r2SCAN+rVV10 run on hydroxylated monoclinic HfO2 (-111) facet with 2.3 terminal OH and 2.3 μ-OH groups per nm², Sn atom (in C4H12N2Sn; bonded to 2 N, and to 2 O of the surface) of the adsorbed product of the step O-H* + O-Sn(NMe2)3* → (O)2Sn(NMe2)2* + HNMe2 (earlier: Sn(NMe2)4 binds at O-H and loses NMe2 as HNMe2), adsorption density 0.76 nm⁻² (remark: the product may have lower forms) finished: min. Sn-N bond distance = 2.02 Å, distance from Sn to its farthest bonded N neighbor = 2.17 Å, smallest r(Sn–O) to a substrate atom = 1.93 Å, distance from Sn to the farthest surface O atom bonded to it = 2.01 Å, height h above the top non-H atom of the adsorbate-free slab = 0.6 Å
PBE0-D3(BJ)/SMD//B3LYP-D4 run on the aqueous cleavage of the Sc-O bond of Sc(OH)2(H2O)-OSi(OH)3 (a cluster model of a silicate of Sc) by acid hydrolysis with H3O⁺, 3 further explicit waters, etchant at 1 mol/L, hydrolysis (remark: this method missed its lab check; includes the metal's uptake of water; the metal may hold too few waters; forms with a further bridge, which can be much lower, were left out) finished: free energy of the pre-reaction complex with respect to the isolated reactants at 25 °C = -68.6 kJ/mol, transition-state Gibbs energy with respect to the separated reactants (Sc–O scission, 25 °C) = -20.4 kJ/mol, Gibbs energy ΔG of the post-reactive complex relative to the reactants at infinite separation (25 °C) = -53.6 kJ/mol
r2SCAN+rVV10 run on α-cristobalite SiO2(101) slab bearing 4.9 single silanols (≡Si-OH) per square nanometer of surface, band of the Si-O stretch of OH bonded to Hf and Si (mixed with the motion of the slab's own bonds; one mode per cell) at the reacting site after the step B-O-H* + Hf(NMe2)4 → B-O-Hf(NMe2)3* + HNMe2 (earlier: BCl3 binds at O-H and loses Cl as HCl, then H2O replaces the grafted group's Cl with OH, releasing HCl (twice)), cell area 1.6 nm² (remark: the product may have lower forms) finished: d_avg of the bonds involved in the stretching mode = 1.653 Å, Cartesian interatomic force constant along the bond = 21.5 eV/Å², fraction of the band's vibrational character from the assigned motion = 71 %
RPBE//rev-vdW-DF2 run on Al(N(CH3)2)2Cl adsorbed on the Al/Ru-terminated RuAl(110) surface (remark: the same calculation in rev-vdW-DF2 missed its lab check on binding energies) finished: free energy of adsorption with harmonic vibrational contributions at 200 °C and 10 Pa = 0.43 eV, free energy of adsorption with harmonic vibrational contributions at 300 °C and 10 Pa = 0.74 eV, free energy of adsorption with harmonic vibrational contributions at 400 °C and 10 Pa = 1.06 eV
rev-vdW-DF2 run on Bi_5/CH3–Si(111) (one CH3 on each top-layer Si atom), most stable configuration found, no reaction with the surface (remark: the same calculation in r2SCAN+rVV10 missed its lab check) finished: binding energy per atom relative to isolated adatoms (positive = bound) = 2.04 eV, dissociation energy for loss of one atom as an isolated adatom = 1.49 eV, cohesive energy per atom of the adsorbed cluster, including its bonding to the surface, vs. free atoms (positive = bound) = 2.20 eV, ΔE of fission into supported clusters of size 3 and 2 = 2.24 eV
PBEsol on HSE06 geometries run on wurtzite aluminum nitride (space group P63mc), Zr_Al-H_i complex, charge state +1, total spin 1/2, point group approx. Cs (remark: this charge is never the stable one) finished: N↑ − N↓ summed over all Al atoms = 0.09 electrons, N↑ − N↓ summed over all H atoms = 0.44 electrons, N↑ − N↓ summed over all N atoms = 0.45 electrons, N↑ − N↓ summed over all Zr atoms = 0.03 electrons
hybrid DFT (HSE06) run on Ga_Al defect near the interface between amorphous Al2O3 and the amorphous InGaZn4O7 beneath it, 1.8 Å into the amorphous Al2O3 from interface 2, at a site bonded to 5 O, Fermi level at the VBM of amorphous InGaZn4O7, against α-Ga and fcc Al (remark: one site in one model; not converged with the cell's size; a hybrid's energy for a metal is a doubtful reference; not checked against measurements) finished: ΔHf (q = +2) = 1.66 eV
hybrid DFT (HSE06) run on substitutional O on an As site near the Al2O3/In0.5Ga0.5As(001) interface with As-terminated In0.5Ga0.5As, 7.3 Å into the In0.5Ga0.5As from interface 1, the upper As-terminated (001) face of In0.5Ga0.5As against Al2O3, at a site bonded to 2 Ga + 2 In, Fermi level at the VBM of In0.5Ga0.5As, against O2 molecules and grey As (remark: one site in one model; not checked against measurements) finished: ΔHf (q = +1) = -0.90 eV, ΔHf (q = 0) = -0.06 eV, ΔHf (q = -1) = 0.32 eV
r2SCAN on HSE06 geometries run on A-lanthana, Fe_La, charge 0, spin 5/2, about C3v symmetry, nucleus: Fe with 4 O at 1.90 to 1.93 Å, part of the defect and with the most spin finished: N↑ − N↓ in the atom's Voronoi cell = 4.064 electrons
ωB97M-V/SMD//B3LYP-D4 run on OH⁻-mediated Al–N bond scission in the AlN model cluster AlCl2(H2O)-NH2 in water, 3 extra explicit H2O, [etchant] = 1 M, hydrolysis pathway (remark: this method missed its lab check; the metal has fewer neighbors than in many solids, so may react far more easily than its film; the metal may hold too few waters; ωB97M-V's barriers on metals are below measured ones) finished: Gibbs free energy barrier at 25 °C (largest rise from the reactants or any preceding minimum) = 29.8 kJ/mol, log10 of the pseudo-first-order Eyring rate constant per bond in s⁻¹ at 25 °C and 1 mol/L etchant = 7.6
PBEsol on r2SCAN geometries run on cubic Mo3Si (trimolybdenum silicide) (space group Pm-3n), vacancy-assisted niobium migration, at a Mo lattice site with a paired Mo vacancy, rich limits bounded by the pure elements or by spontaneously forming vacancies, no competing compounds included (remark: the same calculation in r2SCAN missed its lab check; diffusion in real samples may be far faster) finished: Ea for diffusion, equilibrium cv, Mo-rich = 5.55 eV, Ea for diffusion, equilibrium cv, Si-rich = 5.06 eV
hybrid DFT (HSE06) run on Si2N2O (space group Cmc21), Co on Si's site, charge +1, spin 3, about C1 symmetry, nucleus: N with 2 Si at 1.75 to 1.76 Å and 1 Co at 1.90 Å, 1.9 Å from the atom with the most spin finished: smallest-magnitude principal value of the ¹⁴N hyperfine tensor = 3.17 MHz, intermediate-magnitude principal value of the ¹⁴N hyperfine tensor = 6.93 MHz, ¹⁴N HFC tensor principal value of greatest magnitude = 19.4 MHz, core-polarization contribution to the ¹⁴N isotropic hyperfine coupling constant = -6.42 MHz
RPBE//rev-vdW-DF2 run on reaction CoCp2(g) + CH3CH(CH3)OH(g) → Co(s) + 2 CpH(g) + CH3C(CH3)O(g) (remark: this method missed its lab check, putting depositions too far uphill) finished: electronic reaction energy ΔEr = 0.03 eV, reaction free energy at 200 °C with each gas at 1 bar = -0.90 eV, reaction free energy at 300 °C with each gas at 1 bar = -1.07 eV, reaction free energy at 400 °C with each gas at 1 bar = -1.24 eV
r2SCAN+rVV10 run on single Ta adatom on bare CoSi2(111), ending in a Si-Co-Si trilayer finished: nearest-neighbour distance to Si at the preferred adsorption site = 2.48 Å, zad − z_top(clean) at the lowest-energy site = 0.87 Å, q_Bader at the most stable adsorption site = 1.01 e, adatom spin moment magnitude (Hirshfeld) at the preferred adsorption site = 0.00 μ_B
DFT-PBEsol run on single W atom adsorbed on the Cu(100) surface at 1/4 ML S coverage (remark: the same calculation in r2SCAN+rVV10 missed its lab check on metal adatoms; the adatom is metastable, as it's lower once it enters or rearranges the surface; the added element's arrangement is assumed) finished: adsorption energy relative to the free atom (negative = bound) = -5.521 eV
DFT-PBEsol run on O diffusion along the coincidence interface of Ru(0001) with N-terminated WC-type TaN(0001), 16:13 heterointerface supercell, azimuthal angle 13.9°, misfit strain of 2.2% and 2.2% accommodated in TaN (remark: the same calculation in r2SCAN missed its lab check; an idealized interface) finished: energy difference between substitutional O and the most stable state of O there = 0.00 eV, energy penalty for interstitial occupancy by O relative to its most stable state there = 1.32 eV
rev-vdW-DF2 run on CHC adlayer on the Ir(100) surface, surface cell area 1.19 nm² (remark: the surface itself rearranges; a forced packing, past saturation) finished: average formation energy per adsorbate with respect to CH4 and H2 gases, 10.1 adsorbates/nm² = 2.97 eV
r2SCAN+rVV10 run on otherwise clean GaAs(110) surface, reaction Al(CH3)2* → AlCH3* + CH3* (decomposition of an adsorbed fragment; the group's CH3 moves to a surface Ga atom that is bonded to its site, and its Al atom bonds to a surface As atom that is two bonds from its site) at two bonded surface atoms (Ga-CH3 and As-Al(CH3)2), 1.35 nm² surface cell (remark: the surface rearranged as it relaxed) finished: product-state bond length of the newly formed C–Ga bond = 1.97 Å, product-state bond length of the newly formed Al–As bond = 2.50 Å
optB86b-vdW on r2SCAN geometries run on cubic NiSi2 (nickel disilicide) (space group Fm-3m), Li_i (remark: not checked against measurements) finished: solution energy of Li relative to bulk Li = 0.46 eV
hybrid DFT (HSE06) run on 4H-silicon carbide (space group P63mc), Al_Si-F_i complex, 4H polytype, charge -1, spin 1/2, on the hexagonal site of Si, about C1 symmetry, nucleus: Si with 1 F at 1.83 Å and 4 C at 1.90 to 1.93 Å, 1.9 Å from the atom with the most spin (remark: this charge is never the stable one) finished: N↑ − N↓ in the atom's Voronoi cell = -0.007 electrons, s-orbital spin population in the atom's PAW sphere = -0.002 electrons, l = 1 component of the spin population in the atom's PAW sphere = -0.007 electrons, d contribution to the site's PAW-sphere spin magnetisation = 0.001 electrons
r2SCAN+rVV10//rev-vdW-DF2 run on CH3CH(CH3)OH(ads) → CH3CH(CH3)O(ads) + H(ads) on Rh(111) at a PF3 precoverage of 3.0 nm⁻², surface cell area 1.01 nm² (remark: the same calculation in rev-vdW-DF2 missed its lab check on clean surfaces' barriers; any barrier to entering the layer is left out; the slab's lower magnetic state isn't used) finished: saddle-point energy with respect to the gaseous reactant = -0.27 eV
RPBE//rev-vdW-DF2 run on CH3O adsorbed on Ru(10-15) precovered with 1.2 chd per nm², 1.69 nm² cell, chd: 1,3-cyclohexadiene (remark: the same calculation in rev-vdW-DF2 missed its lab check on clean surfaces; the clean surface's cell may differ in width) finished: change in adsorption energy relative to the clean surface (positive = weaker binding) = 0.22 eV
harmonic transition-state theory on optB88-vdW//rev-vdW-DF2 run on HCOOH* → HCOO* + H* on acac-precovered Mo(321) (1.8 acac/nm²), 1.67 nm² cell, acac: acetylacetonate (remark: the same calculation in rev-vdW-DF2 missed its lab check on clean surfaces' barriers; the layer has a lower arrangement that the search missed) finished: lg(k_fwd/s⁻¹) at 200 °C = 8.7, lg(k_fwd/s⁻¹) at 300 °C = 9.4, lg(k_fwd/s⁻¹) at 400 °C = 9.9, log10(k_rev/s⁻¹) at 300 °C, per site at unit coverages = -3.8
r2SCAN+rVV10 run on hydroxylated α-Al2O3(0001) (15.3 bridging OH nm⁻²), reaction O-H* + ZrI4 → O-ZrI3* + HI (first ligand exchange), 1.37 nm² supercell finished: highest occupied level of the slab relative to the vacuum level before the reaction = -5.57 eV, slab LUMO energy relative to vacuum before the reaction step = -0.60 eV, outward dipole moment of the cell at the transition state relative to the unreacted surface = -1.42 e Å